Computed values

HSE06 predicts that AlTaP2N6 (C2/c) has a computed VBM–CBM gap of 2.72 eV.